Computed values

olivine-type Mg₂SiS₄(121) surface
functional: r²SCAN+rVV10
surface energy: 0.7 J/m²

cubic Mo₇W₂₄Zr(331) surface (Fm-3m)
functional: r2SCAN meta-GGA
surface energy: 3.5 J/m²

Zn2ScSbO6 (R3), (01-12) surface
functional: r2SCAN meta-GGA
remark: may be polar
surface energy: 1.5 J/m²

rhombohedral Nb₂Sr₃O₈(11-23) surface (R-3m)
functional: r2SCAN meta-GGA
surface energy: 0.7 J/m²

cubic AlW₃(321) surface (Pm-3n)
functional: r2SCAN meta-GGA
surface energy: 3.3 J/m²

rhombohedral Sc₄Ba₃O₉(01-12) surface (R-3)
functional: r2SCAN meta-GGA
surface energy: 0.9 J/m²

orthorhombic GaNi₈As₂(001) surface (Immm), NSP calculation
functional: DFT (PBEsol)
surface energy: 1.7 J/m²

rhombohedral InCuO₃(01-18) surface (R3m)
functional: r2SCAN meta-GGA
surface energy: 0.9 J/m²

Zr3AgN (Cmcm), (130) surface
functional: r2SCAN meta-GGA
surface energy: 1.8 J/m²

Mg2CdTeSe2 (P63mc), (10-10) surface
functional: r²SCAN+rVV10
surface energy: 0.4 J/m²

Mn9Fe4Ga11 (Cmmm), (310) surface
functional: r2SCAN meta-GGA
surface energy: 1.4 J/m²

orthorhombic Ti₂CaO₅(101) surface (Pbam)
functional: r2SCAN meta-GGA
surface energy: 1.1 J/m²

CsCl-type nickel beryllide(310) surface, NSP calculation
functional: r2SCAN meta-GGA
surface energy: 2.8 J/m²

cubic MnCo₂Ge(111) surface (Fm-3m)
functional: r2SCAN meta-GGA
surface energy: 2.4 J/m²

SrHgSiSe4 (Ama2), (110) surface
functional: r²SCAN+rVV10
surface energy: 0.4 J/m²

CdZn3Ge4N8 (P1), (320) surface
functional: r²SCAN+rVV10
remark: may be polar
surface energy: 2.1 J/m²